* hydrogenated amorphous silicon, with 10% H (modelled as H12Si108), reaction Si-H + H2O → Si-OH + H2 of one molecule with one Si-H bond, at one 1.5 Å bond picked as typical, with the attacked Si bonded to 2 H and 2 Si, and the leaving H to 1 Si: PBE0-D3(BJ) on r2SCAN+rVV10 geometries (remark: a learned potential made the glass) theoretical gap of the cell at Γ (before the molecule comes) 2.23 eV, theoretical gap of the cell at Γ (with the molecule beside it, before it reacts) 2.25 eV, theoretical gap of the cell at Γ (at the transition state) 2.22 eV, theoretical gap of the cell at Γ (in the product) 2.24 eV